formula, space group, case, method, result
hafnium diantimonide (HfSb2), "I4/mcm, no. 140", "(101) facet, 9.0 Å film", r2SCAN+SOC, density of states within about 0.2 eV of the Fermi level 0.369 states/eV per atom
In8PAs3Sb4, R3m, "neutral P interstitial, 48-atom cell", r2SCAN meta-GGA, net spin moment of the cell 1.014 μB; largest spin moment on one atom 0.332 μB
NiCo, "P-3m1, no. 164", -, PET-OMat-S (machine-learned potential), volume 10.8 Å³/atom
Rb2K4SbBi, "P-6m2, no. 187", "barium at the rubidium position (next to 3 Bi and 6 K), 1 in 6", r2SCAN meta-GGA, substitution energy -0.49 eV
Al6NiTi, "C2, no. 5", -, HSE06 hybrid DFT, volume 14.9 Å³/atom
(001) In2S2Se surface, "C2/c, no. 15", 11.9 Å film, HSE06 hybrid DFT, mean distance to the nearest neighbour 2.551 Å; distance between the film's outermost nuclei 9.573 Å; shortest distance between two atoms 2.479 Å
(100) AlGa2MgCa surface, "I-4m2, no. 119", 4.2 Å film, r2SCAN meta-GGA, mean distance to the nearest neighbour 2.678 Å; distance between the film's outermost nuclei 3.414 Å; shortest distance between two atoms 2.524 Å
Ta2WCo12, I4/m, -, EAM (force field), bulk modulus 201 GPa